[r²SCAN+rVV10] C12H12Cl2N4O4Pd in Cc: occupation n_2p per N atom = 2.9, nitrogen 2p band centre (filled states only, valence band top at zero) = -6.87 eV, occupation n_1s per H atom = 0.6, hydrogen 1s band centre (filled states only, valence band top at zero) = -6.05 eV, occupation n_3p per Cl atom = 5.5, chlorine 3p band centre (filled states only, valence band top at zero) = -1.88 eV
[r2SCAN] CoNiAs in Pnma: ρλ product along the least favorable axis = 47.8 ×10⁻¹⁶ Ω m²
[r2SCAN] YPtZn4 in Cmcm: reflectance at 450 nm = 57 %, reflectance at 550 nm = 69 %, reflectance at 633 nm = 73 %, reflectance at 650 nm = 74 %
[r²SCAN+rVV10] C28H40NiO2P2 in P-1: bulk/shear modulus ratio = 2.06, longitudinal elastic wave velocity (vl) = 3.45 km s⁻¹, transverse wave speed cT = 1.87 km s⁻¹, average elastic wave velocity vm = 2.09 km s⁻¹, Debye temperature TD = 299 K, κ_min = 0.92 W/(m·K)
[r2SCAN] Sr2Cu3Ge5 in Ibam: free-carrier plasma energy without interband screening = 3.91 eV, minimum Drude plasma frequency over polarization directions = 3.14 eV, lowest bulk plasmon energy = 13.93 eV, plasmonic figure of merit −ε′/ε″ at 633 nm = 0.03, αs (opaque sample) = 41 %, visible light transmission (VLT) through a 10 nm film = 28 %
[r²SCAN+rVV10] NaHgScCl6 in P-31c: avg. Bader charge (Na) = 0.89 e, avg. Bader charge (Hg) = 0.98 e, avg. Bader charge (Sc) = 2.03 e, avg. Bader charge (Cl) = -0.65 e
[r2SCAN] AgMg(CO3)2 in P-1: shear modulus μ = 44.2 GPa, elastic modulus = 115 GPa, negative ratio of transverse to axial strain = 0.30, ρ = 4.04 g/cm3, bulk modulus (K) = 84.8 GPa, universal anisotropic index = 1.3
[r²SCAN+rVV10] CsPbYI6 in P312: occupation n_5p per Cs atom = 6.0, cesium 5p band centre (filled states only, valence band top at zero) = -7.31 eV, occupation n_6s per Pb atom = 2.0, lead 6s band centre (filled states only, valence band top at zero) = -6.60 eV, occupation n_6p per Pb atom = 1.6, occupation n_4d per Y atom = 1.7
[r²SCAN+U] Sr2MnUO6 in P21/c: onset of opposite-spin states below the top of the valence band = 1.57 eV, opposite-spin conduction band edge above the CBM = 0.14 eV
[r²SCAN+rVV10 shifted to the HSE06 gap] Na2LaCeSe4 in P2/m: direct absorption edge (α = 1 μm⁻¹) = 2.93 eV, calculated absorption onset relative to the band gap = 0.07 eV, direct absorption edge (α = 10 μm⁻¹) = 4.78 eV, α_direct at λ = 589 nm = 0.00 per μm, ideal solar cell efficiency η (thickness L = 0.5 μm, direct absorption) = 3.3 %
[r²SCAN+U] Ag2FeSbO6 in P21/c: maximum sphere-projected spin moment = 4.00 μ_B, altermagnetic stabilisation energy, min E_other − min EAM = -17 meV per magnetic atom
[r2SCAN] Rb2Zn3GeP4 in C222: occupation n_4p per Rb atom = 6.0, rubidium 4p band centre (filled states only, valence band top at zero) = -11.67 eV, occupation n_3d per Zn atom = 10, zinc 3d band centre (filled states only, valence band top at zero) = -7.14 eV, occupation n_4s per Ge atom = 1.3, germanium 4s band centre (filled states only, valence band top at zero) = -9.95 eV
[r2SCAN] Ba4Pd5As5 in Cmcm: ⟨V_Bader⟩(Ba) = 25.7 Å3, ⟨V_Bader⟩(Pd) = 22.7 Å3, ⟨V_Bader⟩(As) = 24.3 Å3
[r²SCAN+rVV10] C8H8Br2O2 in P21/c: nearest-neighbour bond length d(C–H) = 1.08 Å, nearest-neighbour bond length d(C–O) = 1.35 Å, NN C–C separation = 1.39 Å, nearest-neighbour bond length d(C–Br) = 1.89 Å
[r2SCAN] ZrPd9Ag2 in P4/mmm: nearest-neighbour bond length d(Pd–Ag) = 2.79 Å, NN Pd–Pd separation = 2.79 Å, nearest-neighbour bond length d(Zr–Pd) = 2.79 Å
[r²SCAN+rVV10] C16H10N4 in C2: formation enthalpy = 0.1 eV per atom